DFT results

At the HSE06 level, Nb atom occupying the N lattice site of a freestanding h-BN single layer shows a charge state with the lowest formation energy at midgap E_F of 0.00 e, an upper limit of the stable charge-state range of 1 e and a most negative stable charge state of -1 e.
At the dielectric-dependent range-separated hybrid r2SCAN level, P on Cl's site in free-standing monolayer ZrNCl (β) (remark: a further charge may be stable) shows a charge state with the lowest formation energy at midgap E_F of 1 e, an upper limit of the stable charge-state range of 2 e and a most negative stable charge state of -2 e.
At the rev-vdW-DF2 level, freestanding 1T-SnSe2 monolayer with one Pd adatom shows a charge state with the lowest formation energy at midgap E_F of 0.00 e.
According to HSE06, an adjacent Zr-on-Mo and O-on-S substitution pair in suspended monolayer 2H-MoS2 has a charge state with the lowest formation energy at midgap E_F of -1 e, an upper limit of the stable charge-state range of 0.00 e and a most negative stable charge state of -2 e.
According to dielectric-dependent range-separated hybrid r2SCAN, substitutional F on the S site in a freestanding puckered GeS monolayer has a charge state with the lowest formation energy at midgap E_F of 0.00 e, an upper limit of the stable charge-state range of 1 e and a most negative stable charge state of -1 e.
At the HSE06 level, Cl on Se's site beside a vacancy of Se in the same plane in free-standing monolayer 2H-MoSe2 shows a charge state with the lowest formation energy at midgap E_F of 0.00 e, an upper limit of the stable charge-state range of 1 e and a most negative stable charge state of -1 e.
According to r2SCAN+rVV10, an adatom of Au on free-standing monolayer TiS3 has a charge state with the lowest formation energy at midgap E_F of 1 e.